Computed values

- RuNi2Ta (Ama2), (010) slab, nonmagnetic calculation: DFT (r2SCAN) work function 4.79 eV
- Sn3CoMn2 (Cmmm), (110) slab: DFT (r2SCAN) work function 4.33 eV
- Y2ThNi2 (Immm), (114) surface, no spin: DFT (r2SCAN) work function 2.91 eV
- Re5W3Zr4 (R-3m), (11-26) slab: DFT (PBEsol) work function 4.24 eV
- Re5Ge3 (I4/mcm), (101) surface: DFT (r2SCAN) work function 4.71 eV
- Al2Ni10Y5 (Cm), (010) slab, nonmagnetic calculation: DFT (r2SCAN) work function 3.60 eV
- PdMgSr (Pnma), (210) slab: DFT (r2SCAN) work function 2.97 eV
- BiTe3 (Cmcm), (010) slab: r2SCAN+D4 work function 5.05 eV